DFT results

the reaction Ir(cyclo[CCHCHCHCH])* → Ir* + cyclo[CCHCHCHCH]* on Ir(100) was studied in rev-vdW-DF2, where its r(Ir···C) of the scissile bond in the transition structure equals 2.82 Å, its magnitude of the imaginary vibrational wavenumber at the saddle point, slab kept rigid equals 64 1/cm, its total net Bader charge of the adsorbed species in the TS geometry equals -0.31 e and its ZPVE correction to the forward barrier height equals -0.02 eV.